DFT results

CrNiKF₆ (#74); r2SCAN+U; density 3.31 g/cm³; energy above competing phases 17 meV/atom
Ca₃BaAs₂O (#107); r2SCAN+rVV10; density 4.07 g/cm³; energy above competing phases 13 meV/atom; cohesive energy 4.52 eV/atom
TiCCl₄F₄ (#2); r2SCAN+rVV10; density 2.32 g/cm³; cohesive energy 4.07 eV/atom
BiLaSb₄ (#11); DFT (r2SCAN); density 7.07 g/cm³
NaCl-type neodymium mononitride; DFT-PBE; density 7.62 g/cm³; energy above competing phases -928 meV/atom; states at Fermi level 0.03 per eV per atom [experiment: density 7.691 g/cm³ (NaCl type)]
claudetite II (arsenic(III) oxide); r2SCAN+D4; density 4.05 g/cm³; energy above competing phases 5 meV/atom [experiment: density 4020 kg/m³ (monoclinic (claudetite II))]
Nb₂MnO₇ (#15); DFT (r2SCAN); density 5.32 g/cm³; energy above competing phases 50 meV/atom; cohesive energy 6.17 eV/atom
KMgInSb2 (Pmc21); r2SCAN+rVV10; density 4.30 g/cm³; energy above competing phases 28 meV/atom; cohesive energy 2.69 eV/atom
LaCoSi (I41md); DFT (r2SCAN); density 6.00 g/cm³; energy above competing phases 152 meV/atom; cohesive energy 4.93 eV/atom; states at Fermi level 0.61 per eV per atom
CoSnB₂O₆ (#148); r2SCAN+U; density 5.08 g/cm³; energy above competing phases -8 meV/atom
BiCuOS (P4/nmm); DFT-PBE; density 8.09 g/cm³; energy above competing phases -23 meV/atom; cohesive energy 3.73 eV/atom
tetragonal strontium chromite; r2SCAN+U; density 5.60 g/cm³
DyCuGe2 (Cmcm); DFT (r2SCAN); density 8.47 g/cm³; energy above competing phases 49 meV/atom; states at Fermi level 0.20 per eV per atom
Fe₄TiB₈ (#44); DFT (r2SCAN); density 5.57 g/cm³; cohesive energy 5.91 eV/atom; states at Fermi level 0.451 per eV per atom
Ti₃Fe₅O₁₂ (#1); r2SCAN+U; density 4.87 g/cm³
Mn₄Li₃O₈ (#3); r2SCAN+U; density 4.34 g/cm³; states at Fermi level 0.094 per eV per atom